Calculated properties

CCl<sub>3</sub>F<sub>3</sub>Si in C2/m
functional: r2SCAN+D3(BJ)
remark: doubtful
orientationally averaged effective hole mass (harmonic average): 2.703 mₑ